* tantalum disulfide (R-3m), Ga_Ta center, on 1 of 8 sublattice sites: r2SCAN+D3(BJ) ΔE_sub 2.14 eV
* magnesium acetylide (P42/mnm), Sn_Mg center, on 1 of 8 sublattice sites: r2SCAN+rVV10 (remark: doubtful: it includes the strain energy of another functional's geometry) ΔE_sub 4.50 eV
* delta-Al3Ni2 (P-3m1), Pb_Al center (11-fold site), on 1 of 18 sublattice sites: LDA (remark: doubtful: it includes the strain energy of another functional's geometry) ΔE_sub 1.73 eV
* LaRu2Sb2 (Cmme), Pt_Ru center (5-fold site), on 1 of 12 sublattice sites: r2SCAN-L (remark: doubtful: it includes the strain energy of another functional's geometry) ΔE_sub -1.15 eV
* HfTa5C6 (P-3m1), Zr_Hf center, on 1 of 4 sublattice sites: HSE06 ΔE_sub 0.07 eV
* HgZn3Se4 (P3m1), Ag_Hg center, on 1 of 4 sublattice sites: optPBE-vdW (remark: doubtful: it includes the strain energy of another functional's geometry) ΔE_sub 0.26 eV
* Pt3Al (Pm-3m), Au substituting for Pt, 1 in 24: MACE-MPA-0 (machine-learned potential) ΔE_sub 0.65 eV
* In5AlP4Sb2 (P1), Ru_In center (site 1 of 5), on 1 of 20 sublattice sites: PET-OMat-S+D3(BJ) (machine-learned potential) ΔE_sub 1.11 eV
* orthorhombic SrCuO2, La_Sr center, on 1 of 8 sublattice sites: HSE06 (remark: doubtful: it includes the strain energy of another functional's geometry) ΔE_sub -1.74 eV
* PdZnF6 (R-3), Cd substituting for Zn, 1 in 4: vdW-DF2 ΔE_sub 0.60 eV
* Ti2Zn5Sn (Pbam), Cd_Zn center (site 3 of 3), on 1 of 20 sublattice sites: r2SCAN+SOC (remark: doubtful: it includes the strain energy of another functional's geometry) ΔE_sub 0.50 eV
* fcc iron (Fm-3m), Pt_Fe center, on 1 of 27 sublattice sites: r2SCAN ΔE_sub -0.85 eV